DFT results

Compound  System  Functional  Remark  NQCC C_Q for ²H [MHz]  Quadrupolar asymmetry parameter ηQ
low-density amorphous InGaZnO4 (5.24 g/cm³)  H atom (neighbours Zn at 1.53 Å (which has 3 O), In at 2.39 Å (6 O); nearest O at 2.49 and 2.52 Å) at an O vacancy holding one H (charge -1; as H on metal; the missing O was bonded to 2 In and 1 Zn; nearest metals In at 1.6 Å, In at 1.8 Å, Zn at 2.2 Å, Zn at 2.6 Å and In at 3.4 Å)  HSE06 on r²SCAN geometries  such values missed their lab check, which had only other elements; a learned potential made the glass; metals trap two of the electrons, and in HSE06 such forms are almost never as stable as charge +1  0.077  0.12